Calculations on a surface Mo atom (bonded to 10 Mo, and to Ga of the adsorbate; level with the adsorbate-free surface's top heavy atom; one of 2 alike) beside the adsorbed product of the step GaMe3 → GaMe2* + Me* on uncovered (110) face of molybdenum (coverage 0.89 per nm²) with PBEsol ΔSCF on r²SCAN+rVV10 geometries (remark: its lab check passed, but had no case like this; the product may have lower forms) yield a core-level Mo 3d5/2 binding energy (from the Fermi level, calibrated to one measured line) of 227.67 eV and a core-level Mo 3d5/2 binding-energy shift (relative to the substrate's own line) of -0.23 eV.